Relaxed structures from a DFT study of P at the Σ5 (310)[001] symmetric tilt grain boundary in bcc W

They can include metastable forms and reference structures, such as a clean host or a free molecule. Learned potentials proposed many of the starting structures, and made any amorphous part.

A periodic cell (PW130), relaxed in r2SCAN with the first 15 atoms held:
131
Lattice="7.9225 5.0106 0 -7.9225 5.0106 0 0 0 26.6772" pbc="T T T"
W -6.338 4.475 0
W -3.169 4.475 0
W 0 4.475 0
W 3.169 4.476 0
W 6.338 4.475 0
W 0.373 1.506 1.23
W -4.381 6.518 1.23
W -1.212 6.517 1.23
W 1.957 6.517 1.23
W 5.126 6.517 1.23
W -0.372 1.506 25.447
W -5.125 6.518 25.447
W -1.957 6.517 25.447
W 1.212 6.517 25.447
W 4.381 6.517 25.447
W -4.468 3.512 2.138
W -1.299 3.513 2.138
W 1.87 3.513 2.136
W 5.039 3.512 2.138
W 0.286 8.524 2.138
W -6.05 5.498 3.152
W -2.882 5.499 3.152
W 0.288 5.498 3.152
W 3.457 5.497 3.153
W 6.625 5.498 3.153
W -2.891 2.509 4.162
W 0.278 2.509 4.16
W 3.447 2.511 4.162
W -1.306 7.521 4.161
W 1.863 7.521 4.162
W -4.486 4.507 5.146
W -1.318 4.508 5.146
W 1.852 4.509 5.145
W 5.023 4.507 5.147
W 0.269 9.517 5.148
W -1.322 1.498 6.141
W 1.846 1.499 6.138
W -2.908 6.51 6.14
W 0.262 6.51 6.14
W 3.434 6.51 6.141
W 0.253 3.503 7.144
W 3.425 3.504 7.149
W -2.913 3.502 7.152
W -1.328 8.516 7.152
W 1.842 8.515 7.155
W 0.248 0.49 8.146
W -4.51 5.5 8.142
W -1.349 5.51 8.143
W 1.828 5.512 8.138
W 5.006 5.505 8.148
W -1.348 2.485 9.13
W 1.815 2.495 9.113
W -2.927 7.505 9.131
W 0.24 7.5 9.137
W 3.416 7.498 9.137
W 0.202 4.538 10.103
W 3.403 4.52 10.125
W -6.109 4.497 10.152
W -2.931 4.5 10.15
W 6.574 4.502 10.157
W 0.21 1.467 11.145
W -4.543 6.464 11.07
W -1.375 6.505 11.184
W 1.814 6.505 11.161
W 4.988 6.491 11.182
W 1.734 3.571 11.959
W -4.459 3.477 12.086
W -1.293 3.488 12.078
W 4.98 3.509 12.078
W 0.279 8.479 12.086
P 3.168 2.312 13.339
W -6.399 5.485 13.331
W -3.11 5.483 13.344
W -0.004 5.528 13.333
W 3.167 5.55 13.338
W 6.34 5.529 13.343
W -5.05 3.479 14.592
W -1.866 3.469 14.592
W 1.356 3.51 14.599
W -0.293 8.501 14.6
W 4.602 3.573 14.718
W -0.212 1.496 15.492
W -1.798 6.479 15.53
W 1.347 6.493 15.493
W 4.52 6.508 15.515
W -4.966 6.467 15.607
W -6.578 4.502 16.527
W -3.4 4.498 16.525
W -0.238 4.504 16.521
W 2.933 4.522 16.552
W 6.133 4.539 16.574
W -1.825 2.491 17.541
W 1.341 2.495 17.547
W -0.238 7.497 17.548
W 2.921 7.499 17.54
W -3.401 7.507 17.564
W -0.238 0.501 18.534
W -5 5.501 18.535
W -1.834 5.502 18.53
W 1.331 5.506 18.529
W 4.508 5.513 18.538
W -3.427 3.505 19.522
W -0.258 3.506 19.525
W 2.912 3.505 19.527
W -1.838 8.515 19.532
W 1.328 8.514 19.525
W -1.848 1.5 20.538
W 1.323 1.5 20.538
W -3.432 6.509 20.539
W -0.264 6.508 20.536
W 2.904 6.51 20.536
W -5.023 4.507 21.531
W -1.856 4.507 21.528
W 1.312 4.508 21.53
W 4.482 4.508 21.532
W -0.269 9.519 21.531
W -3.45 2.51 22.515
W -0.281 2.51 22.517
W 2.889 2.51 22.516
W -1.865 7.52 22.518
W 1.304 7.519 22.515
W -6.627 5.498 23.525
W -3.458 5.498 23.525
W -0.289 5.498 23.524
W 2.88 5.498 23.524
W 6.049 5.498 23.525
W -5.041 3.512 24.541
W -1.872 3.513 24.54
W 1.297 3.512 24.54
W 4.466 3.513 24.541
W -0.288 8.523 24.541

A periodic cell (PW129), relaxed in r2SCAN with the first 15 atoms held:
130
Lattice="7.9225 5.0106 0 -7.9225 5.0106 0 0 0 26.6772" pbc="T T T"
W -6.338 4.475 0
W -3.169 4.475 0
W 0 4.475 0
W 3.169 4.476 0
W 6.338 4.475 0
W 0.373 1.506 1.23
W -4.381 6.518 1.23
W -1.212 6.517 1.23
W 1.957 6.517 1.23
W 5.126 6.517 1.23
W -0.372 1.506 25.447
W -5.125 6.518 25.447
W -1.957 6.517 25.447
W 1.212 6.517 25.447
W 4.381 6.517 25.447
W -4.46 3.516 2.155
W -1.291 3.516 2.153
W 1.878 3.516 2.153
W 5.047 3.515 2.154
W 0.294 8.527 2.155
W -6.041 5.503 3.17
W -2.872 5.503 3.173
W 0.296 5.503 3.168
W 3.466 5.503 3.171
W 6.635 5.503 3.172
W -2.875 2.514 4.184
W 0.292 2.515 4.187
W 3.463 2.514 4.185
W -1.291 7.526 4.187
W 1.878 7.527 4.184
W -4.467 4.515 5.178
W -1.299 4.515 5.175
W 1.87 4.515 5.175
W 5.04 4.514 5.176
W 0.286 9.524 5.179
W -1.298 1.505 6.176
W 1.868 1.505 6.172
W -2.885 6.52 6.188
W 0.283 6.516 6.173
W 3.454 6.516 6.172
W -2.885 3.511 7.187
W 0.282 3.51 7.194
W 3.45 3.511 7.184
W -1.303 8.527 7.194
W 1.864 8.524 7.193
W 0.275 0.502 8.194
W -4.479 5.515 8.188
W -1.312 5.516 8.187
W 1.851 5.519 8.171
W 5.034 5.514 8.189
W -1.31 2.497 9.18
W 1.859 2.497 9.173
W -2.896 7.509 9.197
W 0.264 7.512 9.188
W 3.448 7.516 9.168
W -6.061 4.534 10.185
W -2.891 4.525 10.198
W 0.26 4.537 10.186
W 3.433 4.531 10.159
W 6.592 4.501 10.24
W 0.266 1.492 11.216
W -4.482 6.525 11.226
W -1.358 6.55 11.242
W 1.847 6.509 11.175
W 5.011 6.502 11.22
P 4.927 3.631 11.964
W -4.427 3.486 12.096
W -1.232 3.501 12.105
W 1.907 3.532 12.087
W 0.396 8.507 12.13
W 6.314 5.426 13.334
W -3.161 5.451 13.338
W -0.015 5.551 13.336
W -6.323 5.531 13.35
W 3.13 5.59 13.361
W 4.489 3.461 14.401
W -5.087 3.485 14.576
W -1.922 3.468 14.57
W 1.226 3.482 14.552
W -0.29 8.49 14.593
W -4.995 6.508 15.443
W -0.274 1.467 15.45
W -1.834 6.484 15.457
W 1.329 6.481 15.478
W 4.492 6.476 15.476
W -6.606 4.512 16.498
W -3.439 4.504 16.493
W -0.271 4.498 16.491
W 2.916 4.487 16.453
W 6.056 4.49 16.477
W -1.859 2.473 17.502
W 1.315 2.483 17.496
W -3.442 7.496 17.469
W -0.275 7.489 17.509
W 2.897 7.486 17.505
W -0.279 0.486 18.486
W -5.029 5.499 18.487
W -1.863 5.494 18.49
W 1.309 5.494 18.487
W 4.477 5.488 18.482
W -3.451 3.493 19.489
W -0.282 3.495 19.486
W 2.888 3.495 19.479
W -1.87 8.504 19.485
W 1.301 8.508 19.49
W -1.871 1.488 20.503
W 1.298 1.49 20.503
W -3.453 6.503 20.495
W -0.284 6.499 20.505
W 2.884 6.499 20.503
W -5.042 4.502 21.502
W -1.873 4.5 21.502
W 1.297 4.5 21.5
W 4.465 4.5 21.5
W -0.289 9.511 21.5
W -3.464 2.504 22.494
W -0.295 2.504 22.492
W 2.874 2.505 22.491
W -1.88 7.514 22.492
W 1.289 7.514 22.492
W -6.635 5.496 23.507
W -3.466 5.497 23.505
W -0.297 5.495 23.508
W 2.872 5.495 23.507
W 6.041 5.495 23.507
W -5.05 3.512 24.525
W -1.881 3.512 24.525
W 1.288 3.511 24.523
W 4.457 3.511 24.525
W -0.296 8.522 24.524

A periodic cell (PW129), relaxed in r2SCAN with the first 15 atoms held:
130
Lattice="7.9225 5.0106 0 -7.9225 5.0106 0 0 0 26.6772" pbc="T T T"
W -6.338 4.475 0
W -3.169 4.475 0
W 0 4.475 0
W 3.169 4.476 0
W 6.338 4.475 0
W 0.373 1.506 1.23
W -4.381 6.518 1.23
W -1.212 6.517 1.23
W 1.957 6.517 1.23
W 5.126 6.517 1.23
W -0.372 1.506 25.447
W -5.125 6.518 25.447
W -1.957 6.517 25.447
W 1.212 6.517 25.447
W 4.381 6.517 25.447
W -4.442 3.514 2.152
W -1.273 3.513 2.151
W 1.895 3.514 2.152
W 5.065 3.514 2.151
W 0.311 8.524 2.152
W -6.012 5.501 3.167
W -2.844 5.501 3.167
W 0.325 5.5 3.165
W 3.494 5.5 3.168
W 6.663 5.5 3.167
W -2.833 2.512 4.18
W 0.336 2.511 4.182
W 3.504 2.512 4.181
W -1.25 7.523 4.18
W 1.921 7.523 4.181
W -4.415 4.511 5.172
W -1.246 4.51 5.168
W 1.924 4.511 5.171
W 5.091 4.511 5.17
W 0.339 9.521 5.171
W -1.234 1.5 6.17
W 1.935 1.502 6.17
W -2.82 6.514 6.167
W 0.353 6.514 6.165
W 3.52 6.514 6.174
W -2.81 3.507 7.184
W 0.361 3.504 7.18
W 3.524 3.507 7.185
W -1.228 8.522 7.181
W 1.947 8.523 7.184
W 0.366 0.494 8.185
W -4.393 5.513 8.185
W -1.212 5.511 8.159
W 1.951 5.511 8.179
W 5.109 5.508 8.182
W -1.21 2.483 9.165
W 1.959 2.495 9.179
W -2.811 7.508 9.17
W 0.384 7.519 9.156
W 3.538 7.514 9.19
W -2.762 4.504 10.146
W -5.94 4.526 10.215
W 0.392 4.509 10.168
W 3.534 4.514 10.198
W 6.701 4.517 10.178
W -1.197 6.511 11.122
W 0.359 1.482 11.19
W 1.944 6.522 11.202
W 5.089 6.521 11.208
W -4.333 6.466 11.269
W -1.126 3.474 12.098
W 2.033 3.456 12.139
W 5.195 3.526 12.121
W 0.425 8.516 12.122
W -4.198 3.655 12.22
P -2.624 5.598 13.017
W 0.069 5.558 13.286
W 3.157 5.554 13.332
W -6.417 5.529 13.4
W 6.324 5.548 13.358
W -2.16 3.593 14.492
W -5.231 3.463 14.561
W 1.152 3.5 14.561
W 4.311 3.489 14.552
W -0.451 8.48 14.555
W -2.006 6.461 15.429
W -0.375 1.501 15.482
W -5.143 6.496 15.519
W 1.215 6.487 15.493
W 4.401 6.508 15.484
W -6.73 4.507 16.503
W -3.587 4.503 16.517
W -0.399 4.514 16.463
W 2.803 4.513 16.496
W 5.964 4.506 16.488
W -1.955 2.497 17.497
W 1.213 2.492 17.5
W -3.536 7.495 17.503
W -0.378 7.499 17.503
W 2.792 7.49 17.522
W -0.367 0.492 18.498
W -5.124 5.499 18.515
W -1.95 5.503 18.491
W 1.214 5.494 18.495
W 4.392 5.499 18.5
W -3.53 3.499 19.496
W -0.363 3.503 19.491
W 2.811 3.501 19.493
W -1.946 8.509 19.491
W 1.22 8.508 19.498
W -1.937 1.495 20.506
W 1.23 1.497 20.509
W -3.52 6.505 20.51
W -0.353 6.505 20.507
W 2.816 6.503 20.51
W -5.096 4.503 21.509
W -1.925 4.504 21.504
W 1.242 4.504 21.506
W 4.411 4.504 21.507
W -0.343 9.515 21.507
W -3.507 2.506 22.498
W -0.339 2.506 22.496
W 2.831 2.507 22.497
W -1.923 7.517 22.496
W 1.245 7.516 22.496
W -6.664 5.498 23.51
W -3.495 5.498 23.51
W -0.326 5.497 23.51
W 2.842 5.498 23.511
W 6.011 5.498 23.511
W -5.068 3.512 24.527
W -1.899 3.512 24.527
W 1.27 3.511 24.526
W 4.439 3.512 24.527
W -0.314 8.522 24.525

A periodic cell (PW130), relaxed in r2SCAN with the first 15 atoms held:
131
Lattice="7.9225 5.0106 0 -7.9225 5.0106 0 0 0 26.6772" pbc="T T T"
W -6.338 4.475 0
W -3.169 4.475 0
W 0 4.475 0
W 3.169 4.476 0
W 6.338 4.475 0
W 0.373 1.506 1.23
W -4.381 6.518 1.23
W -1.212 6.517 1.23
W 1.957 6.517 1.23
W 5.126 6.517 1.23
W -0.372 1.506 25.447
W -5.125 6.518 25.447
W -1.957 6.517 25.447
W 1.212 6.517 25.447
W 4.381 6.517 25.447
W -4.454 3.502 2.134
W -1.284 3.502 2.136
W 1.885 3.503 2.136
W 5.052 3.505 2.139
W 0.299 8.515 2.136
W -2.861 5.482 3.146
W 0.308 5.483 3.149
W -6.03 5.484 3.15
W 3.476 5.483 3.151
W 6.644 5.482 3.151
W -2.862 2.486 4.161
W 0.308 2.486 4.159
W 3.476 2.489 4.16
W -1.277 7.501 4.16
W 1.893 7.499 4.159
W -4.45 4.478 5.135
W -1.282 4.478 5.14
W 1.888 4.48 5.143
W 0.303 9.491 5.145
W 5.055 4.483 5.151
W -1.28 1.464 6.141
W 1.89 1.466 6.146
W -2.865 6.48 6.13
W 0.31 6.477 6.132
W 3.478 6.473 6.145
W -2.859 3.455 7.142
W 0.308 3.46 7.137
W -1.281 8.486 7.149
W 1.892 8.475 7.143
W 3.474 3.465 7.155
W 0.301 0.453 8.141
W -4.45 5.447 8.11
W -1.289 5.469 8.101
W 1.902 5.462 8.14
W 5.047 5.453 8.174
W -1.283 2.427 9.132
W 1.9 2.44 9.148
W 3.472 7.448 9.133
W -2.844 7.472 9.119
W 0.305 7.469 9.111
W 0.284 4.456 10.024
W -6.051 4.448 10.139
W -2.844 4.416 10.111
W 3.455 4.414 10.232
W 6.664 4.497 10.155
W -4.37 6.323 11.012
W -1.299 6.446 11.09
W 1.86 6.495 11.12
W 0.313 1.467 11.181
W 5.024 6.441 11.192
W -4.396 3.466 12.102
W -1.284 3.491 12.056
W 5.258 3.457 12.141
W 0.339 8.436 12.103
P 1.193 4.375 12.225
W 2.743 2.749 12.837
W 3.173 5.614 13.348
W -6.427 5.471 13.423
W -3.225 5.565 13.359
W 6.322 5.585 13.381
W -0.256 5.835 13.506
W -5.087 3.513 14.597
W -1.96 3.546 14.583
W 1.176 3.62 14.633
W -0.343 8.577 14.612
W 4.469 3.593 14.662
W -0.289 1.562 15.509
W -5.051 6.546 15.534
W -1.907 6.573 15.549
W 4.461 6.553 15.518
W 1.28 6.575 15.56
W -6.633 4.572 16.543
W -3.476 4.562 16.53
W -0.325 4.576 16.545
W 2.857 4.571 16.542
W 6.048 4.578 16.564
W -1.891 2.542 17.547
W 1.277 2.548 17.535
W 2.864 7.548 17.549
W -3.481 7.557 17.556
W -0.306 7.557 17.56
W -0.3 0.542 18.533
W -5.062 5.547 18.536
W 1.275 5.548 18.544
W -1.899 5.554 18.539
W 4.451 5.553 18.544
W -3.477 3.545 19.528
W -0.309 3.543 19.529
W 2.858 3.544 19.525
W -1.892 8.556 19.537
W 1.28 8.555 19.532
W -1.892 1.532 20.539
W 1.279 1.534 20.535
W -3.475 6.542 20.541
W -0.307 6.543 20.54
W 2.862 6.543 20.54
W -5.057 4.535 21.532
W -1.89 4.535 21.532
W 1.277 4.533 21.534
W 4.447 4.534 21.534
W -0.304 9.547 21.532
W -3.477 2.531 22.518
W -0.308 2.532 22.519
W 2.86 2.532 22.517
W -1.893 7.542 22.519
W 1.276 7.542 22.518
W -6.645 5.513 23.524
W -3.476 5.512 23.526
W -0.307 5.513 23.526
W 2.862 5.513 23.525
W 6.032 5.513 23.525
W -5.051 3.52 24.541
W -1.882 3.521 24.539
W 1.287 3.52 24.54
W 4.456 3.52 24.541
W -0.298 8.531 24.54

A periodic cell (PW130), relaxed in r2SCAN with the first 15 atoms held:
131
Lattice="7.9225 5.0106 0 -7.9225 5.0106 0 0 0 26.6772" pbc="T T T"
W -6.338 4.475 0
W -3.169 4.475 0
W 0 4.475 0
W 3.169 4.476 0
W 6.338 4.475 0
W 0.373 1.506 1.23
W -4.381 6.518 1.23
W -1.212 6.517 1.23
W 1.957 6.517 1.23
W 5.126 6.517 1.23
W -0.372 1.506 25.447
W -5.125 6.518 25.447
W -1.957 6.517 25.447
W 1.212 6.517 25.447
W 4.381 6.517 25.447
W -4.437 3.496 2.137
W -1.269 3.497 2.14
W 1.9 3.498 2.135
W 5.07 3.495 2.133
W 0.316 8.507 2.139
W -6.005 5.473 3.147
W 0.332 5.471 3.15
W 6.672 5.472 3.146
W -2.837 5.473 3.15
W 3.503 5.473 3.152
W -2.823 2.474 4.163
W 0.345 2.474 4.161
W 3.515 2.472 4.159
W -1.238 7.482 4.159
W 1.932 7.482 4.161
W -4.401 4.459 5.144
W -1.235 4.463 5.148
W 1.933 4.461 5.141
W 5.104 4.459 5.134
W 0.352 9.471 5.142
W -1.222 1.445 6.131
W 1.951 1.442 6.134
W 0.362 6.449 6.141
W -2.802 6.451 6.143
W 3.532 6.455 6.15
W 0.367 3.443 7.15
W 3.544 3.443 7.136
W -1.198 8.446 7.14
W 1.968 8.441 7.148
W -2.796 3.434 7.159
W 0.388 0.413 8.122
W -4.356 5.433 8.134
W 1.958 5.427 8.134
W 5.14 5.415 8.114
W -1.21 5.427 8.16
W -1.179 2.416 9.125
W 1.965 2.427 9.105
W -2.765 7.437 9.115
W 0.39 7.402 9.133
W 3.575 7.421 9.164
W -5.89 4.385 10.083
W 3.546 4.419 10.122
W 6.78 4.383 10.136
W -2.776 4.399 10.203
W 0.372 4.424 10.167
W 5.208 6.294 11.033
W -4.346 6.525 11.042
W 0.41 1.354 11.106
W 1.944 6.38 11.133
W -1.224 6.433 11.175
W 1.978 3.437 12.125
W 5.197 3.5 12.12
W 0.546 8.436 12.128
W -1.076 3.356 12.16
P -5.351 4.893 12.426
W -3.973 2.885 12.504
W -3.036 5.609 13.232
W -0.027 5.539 13.35
W 3.044 5.535 13.42
W 6.108 5.664 13.444
W 0.93 0.957 13.702
W 4.329 3.52 14.579
W -2.013 3.602 14.595
W 1.179 3.587 14.622
W -5.252 3.679 14.61
W -0.471 8.588 14.568
W -1.962 6.572 15.5
W 1.201 6.612 15.487
W 4.339 6.614 15.505
W -5.155 6.61 15.573
W -0.486 1.634 15.67
W -6.767 4.615 16.546
W -3.567 4.611 16.516
W 2.796 4.614 16.54
W 5.921 4.583 16.535
W -0.382 4.613 16.556
W -3.553 7.577 17.545
W -0.388 7.587 17.54
W 2.774 7.597 17.53
W -1.998 2.588 17.573
W 1.204 2.586 17.569
W -5.133 5.578 18.544
W -1.96 5.579 18.534
W 1.209 5.585 18.523
W 4.366 5.58 18.532
W -0.392 0.568 18.559
W -3.551 3.574 19.527
W -0.373 3.574 19.544
W 2.803 3.57 19.532
W -1.957 8.576 19.526
W 1.209 8.579 19.526
W -1.949 1.554 20.544
W 1.224 1.554 20.542
W -3.53 6.565 20.54
W -0.362 6.565 20.536
W 2.807 6.564 20.533
W -5.105 4.551 21.534
W -1.935 4.553 21.533
W 1.237 4.555 21.53
W 4.405 4.554 21.53
W -0.35 9.562 21.536
W -3.515 2.547 22.517
W -0.345 2.545 22.52
W 2.825 2.545 22.518
W -1.929 7.555 22.517
W 1.24 7.557 22.517
W -6.669 5.524 23.525
W -3.5 5.524 23.524
W -0.33 5.523 23.523
W 2.838 5.523 23.523
W 6.006 5.523 23.526
W -5.066 3.526 24.539
W -1.898 3.525 24.54
W 1.272 3.526 24.539
W 4.441 3.526 24.538
W -0.312 8.536 24.539

A periodic cell (PW129), relaxed in r2SCAN with the first 15 atoms held:
130
Lattice="7.9225 5.0106 0 -7.9225 5.0106 0 0 0 26.6772" pbc="T T T"
W -6.338 4.475 0
W -3.169 4.475 0
W 0 4.475 0
W 3.169 4.476 0
W 6.338 4.475 0
W 0.373 1.506 1.23
W -4.381 6.518 1.23
W -1.212 6.517 1.23
W 1.957 6.517 1.23
W 5.126 6.517 1.23
W -0.372 1.506 25.447
W -5.125 6.518 25.447
W -1.957 6.517 25.447
W 1.212 6.517 25.447
W 4.381 6.517 25.447
W -4.454 3.513 2.152
W -1.285 3.512 2.151
W 1.884 3.514 2.152
W 5.053 3.513 2.153
W 0.299 8.523 2.153
W -6.033 5.499 3.17
W -2.863 5.498 3.168
W 0.307 5.498 3.169
W 3.477 5.5 3.172
W 6.644 5.499 3.167
W -2.862 2.507 4.183
W 0.307 2.507 4.183
W 3.478 2.509 4.179
W -1.276 7.521 4.186
W 1.893 7.518 4.18
W -4.45 4.504 5.174
W -1.281 4.505 5.168
W 1.891 4.504 5.176
W 5.057 4.505 5.167
W 0.304 9.516 5.167
W -1.279 1.494 6.172
W 1.893 1.497 6.169
W -2.864 6.505 6.165
W 0.31 6.504 6.164
W 3.479 6.504 6.174
W -2.863 3.506 7.177
W 0.305 3.508 7.177
W 3.478 3.504 7.186
W -1.278 8.505 7.18
W 1.892 8.512 7.181
W 0.314 0.497 8.164
W -4.444 5.512 8.175
W -1.284 5.498 8.184
W 1.881 5.512 8.179
W 5.063 5.5 8.189
W -1.289 2.49 9.172
W 1.879 2.496 9.163
W -2.863 7.507 9.166
W 0.307 7.5 9.154
W 3.479 7.497 9.17
P 6.728 4.501 10.066
W -6.022 4.525 10.165
W -2.877 4.516 10.177
W 0.309 4.518 10.176
W 3.459 4.522 10.18
W 0.273 1.479 11.16
W -4.455 6.517 11.192
W -1.303 6.481 11.187
W 1.844 6.521 11.21
W 5.028 6.502 11.2
W 0.281 8.569 12.032
W -4.399 3.495 12.099
W -1.227 3.482 12.105
W 1.942 3.485 12.103
W 5.138 3.529 12.052
W -6.38 5.532 13.314
W -3.177 5.547 13.325
W 0 5.548 13.326
W 3.16 5.552 13.328
W 6.299 5.571 13.403
W 4.393 3.49 14.513
W -0.37 8.497 14.527
W -5.133 3.496 14.556
W -1.966 3.516 14.564
W 1.21 3.502 14.562
W -0.303 1.494 15.478
W -5.057 6.504 15.465
W -1.885 6.504 15.477
W 1.285 6.499 15.484
W 4.453 6.5 15.478
W -6.648 4.517 16.489
W -3.483 4.519 16.494
W -0.309 4.518 16.497
W 2.866 4.514 16.487
W 6.034 4.512 16.49
W -1.897 2.496 17.509
W 1.276 2.495 17.506
W -3.479 7.507 17.497
W -0.31 7.508 17.501
W 2.859 7.506 17.507
W -0.308 0.496 18.495
W -5.063 5.507 18.493
W -1.893 5.507 18.496
W 1.278 5.506 18.497
W 4.447 5.505 18.494
W -3.479 3.506 19.494
W -0.309 3.506 19.495
W 2.861 3.505 19.492
W -1.894 8.516 19.493
W 1.275 8.516 19.493
W -1.894 1.498 20.508
W 1.275 1.499 20.508
W -3.478 6.51 20.506
W -0.31 6.511 20.507
W 2.86 6.509 20.508
W -5.061 4.509 21.506
W -1.892 4.508 21.506
W 1.277 4.508 21.505
W 4.446 4.508 21.505
W -0.307 9.519 21.506
W -3.479 2.509 22.497
W -0.311 2.51 22.497
W 2.858 2.51 22.496
W -1.896 7.52 22.496
W 1.274 7.52 22.496
W -6.645 5.499 23.51
W -3.477 5.5 23.51
W -0.307 5.5 23.51
W 2.861 5.499 23.51
W 6.031 5.5 23.51
W -5.056 3.514 24.527
W -1.887 3.514 24.527
W 1.283 3.514 24.526
W 4.451 3.514 24.527
W -0.302 8.524 24.527

A slab (PW130), relaxed in r2SCAN with the first 15 atoms held:
131
Lattice="7.9225 5.0106 0 -7.9225 5.0106 0 0 0 37.97" pbc="T T F"
W -0.352 1.51 18.25
W -5.105 6.521 18.25
W -1.937 6.521 18.25
W 1.232 6.521 18.25
W 4.401 6.521 18.25
W -6.332 4.482 19.484
W -3.163 4.482 19.484
W 0.006 4.482 19.484
W 3.174 4.482 19.484
W 6.343 4.482 19.484
W 0.369 1.511 20.71
W -4.384 6.522 20.71
W -1.216 6.522 20.71
W 1.953 6.522 20.71
W 5.122 6.522 20.71
P 2.877 2.291 5.797
W -0.326 5.415 6.491
W 6.082 5.414 6.492
W -6.621 5.486 6.47
W -3.47 5.485 6.468
W 2.879 5.691 6.493
W -5.046 3.488 7.269
W -1.887 3.545 7.323
W 1.274 3.55 7.26
W 4.478 3.548 7.262
W -0.284 8.554 7.324
W -0.293 1.511 8.286
W -5.045 6.498 8.321
W -1.877 6.522 8.286
W 1.281 6.516 8.299
W 4.473 6.515 8.299
W -6.635 4.493 9.311
W -3.452 4.492 9.311
W -0.297 4.494 9.333
W 2.879 4.508 9.296
W 6.054 4.494 9.333
W -1.872 2.496 10.32
W 1.292 2.506 10.298
W -3.457 7.517 10.299
W -0.292 7.506 10.32
W 2.879 7.509 10.304
W -0.291 0.502 11.306
W -5.047 5.512 11.306
W -1.88 5.513 11.306
W 1.291 5.509 11.309
W 4.46 5.509 11.309
W -3.465 3.512 12.312
W -0.295 3.509 12.315
W 2.873 3.514 12.305
W -1.881 8.52 12.315
W 1.289 8.523 12.312
W -1.874 1.503 13.319
W 1.297 1.506 13.314
W -3.461 6.516 13.314
W -0.29 6.514 13.32
W 2.879 6.517 13.313
W -5.042 4.514 14.318
W -1.874 4.514 14.316
W 1.297 4.514 14.318
W 4.464 4.514 14.318
W -0.287 9.525 14.316
W -3.463 2.516 15.304
W -0.292 2.516 15.306
W 2.876 2.516 15.301
W -1.878 7.526 15.306
W 1.292 7.527 15.305
W -6.629 5.505 16.316
W -3.461 5.504 16.316
W -0.292 5.504 16.317
W 2.878 5.504 16.315
W 6.046 5.504 16.317
W -5.039 3.517 17.337
W -1.871 3.518 17.335
W 1.299 3.517 17.337
W 4.467 3.517 17.337
W -0.286 8.528 17.335
W -4.455 3.519 21.631
W -1.286 3.519 21.631
W 1.883 3.519 21.631
W 5.052 3.519 21.631
W 0.298 8.529 21.631
W -6.036 5.505 22.65
W -2.867 5.505 22.65
W 0.302 5.505 22.65
W 3.472 5.505 22.65
W 6.64 5.505 22.65
W -2.865 2.516 23.659
W 0.303 2.516 23.659
W 3.473 2.516 23.659
W -1.281 7.527 23.659
W 1.888 7.527 23.659
W 0.301 9.523 24.65
W -4.453 4.513 24.65
W -1.284 4.512 24.65
W 1.885 4.513 24.65
W 5.054 4.513 24.65
W -1.284 1.504 25.647
W 1.885 1.505 25.647
W -2.869 6.515 25.647
W 0.3 6.515 25.647
W 3.469 6.515 25.647
W -2.865 3.506 26.656
W 0.304 3.506 26.656
W 3.473 3.506 26.656
W -1.28 8.517 26.656
W 1.889 8.517 26.656
W 0.305 0.489 27.657
W -4.449 5.5 27.658
W -1.28 5.5 27.657
W 1.889 5.5 27.658
W 5.058 5.5 27.658
W -1.281 2.497 28.641
W 1.888 2.497 28.641
W -2.866 7.507 28.641
W 0.303 7.507 28.641
W 3.472 7.507 28.641
W -6.038 4.519 29.682
W -2.869 4.519 29.682
W 0.3 4.519 29.682
W 3.469 4.519 29.682
W 6.638 4.519 29.682
W 0.299 1.549 30.657
W -4.454 6.56 30.657
W -1.285 6.56 30.657
W 1.884 6.56 30.657
W 5.053 6.56 30.657
W -4.45 3.434 31.466
W -1.281 3.434 31.466
W 1.888 3.434 31.466
W 5.057 3.434 31.466
W 0.304 8.444 31.466
